First-principles data

LiClF4 in I-4 | HSE06 | theoretical band gap Eg: 5.60 eV
Mo3Ru2Cu in P4/mmm | TPSS (remark: doubtful: it includes the strain energy of another functional's geometry) | E_form: 0.15 eV atom⁻¹